[r2SCAN+D3(BJ)-ATM] Cu3Sn in I4/mmm, neutral Cu vacancy (site 1 of 2), 32-atom cell, Sn-rich (remark: doubtful): ΔE_f = 0.22 eV